First-principles data

PBEsol predicts that an isolated Si adatom on Pd(111) has a d_TS(ad–Pd), shortest, lowest-barrier hop of 2.21 Å, a perpendicular height at the transition state for the most favourable hop, referenced to the clean surface's highest atom of 1.54 Å, a Bader charge at the transition state of the lowest-barrier hop of 0.96 e and an absolute Hirshfeld spin moment of the adatom at the saddle point of the easiest hop of 0.00 Bohr magnetons.
LAK on r2SCAN geometries gives an O atom (bonded to 2 In and 2 Zn at 2.01 to 2.25 Å) in amorphous In-Zn oxide (In:Zn = 2:1) (defect-free, quenched sample 5) (remark: such values missed their lab check; a learned potential made the glass) a C_Q(¹⁷O) of 1.19 MHz.
DD-r2SCAN predicts that Ca substituting for Ga complexed with Be substituting for Ga (Ca_Ga–Be_Ga) in monoclinic Ga₂O₃ (lowest-energy structure taken separately for each charge) (remark: the supercell may bias an open shell's anisotropy; not checked against measurements) has a ∂E^f/∂ε_biax, (001) plane, tensile ε > 0, q = -1, E_F = VBM of -109 meV/% and a first derivative of the defect formation energy with respect to tensile strain, [100] uniaxial stress, q = -1, Fermi level pinned at the top of the valence band of -36 meV/%.
r2SCAN gives F substituting for O complexed with Al substituting for Mg (F_O–Al_Mg) in rocksalt MgO (charge state 0) (remark: such values missed their lab check, which had only other elements) an initial-state chemical shift of the Mg 2p binding energy with respect to the defect-free host, averaged over 2 atoms located 2.2 Å from the center of the defect of 0.27 eV, an initial-state chemical shift of the Mg 2p binding energy with respect to the defect-free host, averaged over 2 atoms located 2.3 Å from the center of the defect of 0.28 eV, a Mg 2p binding energy shift relative to defect-free bulk in the initial-state approximation (single atom 3.2 Å from the defect centre) of -0.24 eV and a Mg 2p binding energy shift relative to defect-free bulk in the initial-state approximation (single atom 5.5 Å from the defect centre) of 0.27 eV.
CCSD(T)//ωB97X-D3(BJ) gives the gas-phase reaction SiCl₂I₂ + HI → SiClI₃ + HCl (remark: the same calculation in ωB97M-V missed its lab check on activation energies; its basis overbinds saddles with such heavy atoms, so the barrier is probably too low) a H(TS) − H(separated reactants) at 298 K on the singlet (S = 0) surface of 174.6 kJ/mol.
transition-state theory on rev-vdW-DF2//r2SCAN+rVV10 gives the etch step *RhBr2 + *Br → RhBr3(g) (the Rh is an adatom, and takes Br from the terrace) on Rh(111) with a terrace Br density of 4.0 per nm² (surface unit cell of 0.99 nm²) (remark: not checked against measurements; a higher saddle may lie on the way; its electronic state is in doubt; r2SCAN+rVV10's magnetism here may be an artefact; the products lie above the transition state; the saddle may be that of another motion) a log10 of the rate constant for crossing the barrier (in s⁻¹) at 25 °C of 8.5, a log10 of the rate constant for crossing the barrier (in s⁻¹) at 250 °C of 10.0 and a log10 of the rate constant for crossing the barrier (in s⁻¹) at 600 °C of 10.8.
B3LYP-D4/C-PCM predicts that the third transition state in the aqueous cleavage of the Si-Si bond of SiH3-SiH3 (a cluster model of silicon) by OH⁻ (1 further explicit water, etchant at 1 mol/L, associative path; at this point: H transfer) has a Si-Si bond distance (bond to the leaving group) of 4.093 Å and an imaginary frequency magnitude of 1018 1/cm.
rev-vdW-DF2 predicts that an isolated In atom on TiN(111) capped with a complete layer of F on the lattice sites of the next N layer (remark: the same calculation in r2SCAN+rVV10 missed its lab check on metal adatoms; an idealized termination) has an adatom adsorption energy, E_ads = E(slab+atom) − E(slab) − E(atom) of -1.061 eV.